First-principles data

r2SCAN predicts that trigonal LaZn<sub>2</sub>P<sub>2</sub> (space group P-3m1) has a density of states at the Fermi energy of 0.37 per eV per atom.

r2SCAN predicts that monoclinic Er<sub>2</sub>Cr<sub>2</sub>C<sub>3</sub> (space group C2/m) has a density of states at the Fermi energy of 0.37 per eV per atom.

r2SCAN gives orthorhombic Ti<sub>2</sub>NiRh<sub>5</sub> (space group Pbam) a density of states at the Fermi energy of 0.69 per eV per atom.

r2SCAN gives cubic Mn<sub>2</sub>VSn (space group Fm-3m) a density of states at the Fermi energy of 0.19 per eV per atom.